Calculated properties

Calculations on the (100) surface of BaBF5 (space group #31) (film 7.4 angstroms in thickness) with DFT-HSE06 yield an electron affinity of 1.41 eV.
Calculations on a sheet of TaMoReSe6 (space group Cm) (2 layers) with HSE06+D3 yield an electron affinity of 4.05 eV.
Calculations on the (001) surface of Ruddlesden–Popper potassium tetrafluoronickelate (film 13.0 angstroms in thickness) with r2SCAN+rVV10 (remark: not the ground state) yield an electron affinity of 1.80 eV.
With DFT-HSE06, we obtain for the (010) surface of RuSr2KO5 (space group #71) (film 6.1 angstroms in thickness) (remark: not the ground state) an electron affinity of 3.09 eV.
Calculations on a 2D sheet of InSiTe3 with r2SCAN+D3(BJ) yield an electron affinity of 4.39 eV.
With sX-LDA, we obtain for the (11-20) surface of InSbTe2 (space group #160) (film 6.4 angstroms in thickness) an electron affinity of 4.43 eV.
With DFT (LDA), we obtain for the (100) surface of TaZrN3 (space group #62) (film 11.4 angstroms in thickness) an electron affinity of 5.29 eV.
Calculations on the (110) surface of gallium orthoarsenate (GaAsO4) (space group #20) (film 10.0 angstroms in thickness) with DFT-HSE06 yield an electron affinity of 4.25 eV.
With DFT-r2SCAN, we obtain for the (001) surface of thenardite-type cadmium orthosilicate (film 8.9 angstroms in thickness) an electron affinity of 5.15 eV.
With DFT-HSE06, we obtain for the (11-20) surface of FeRbO6I (space group #149) (film 5.0 angstroms in thickness) an electron affinity of 4.87 eV.
With r2SCAN+rVV10, we obtain for a 2D sheet of SnZrTe4 (space group #36) (1-layer) an electron affinity of 3.99 eV.
Calculations on Hg_Cd in a sheet of cadmium(II) iodide (CdI2) (substituted fraction x = 1/12) with DFT-PBEsol yield an electron affinity of 4.34 eV.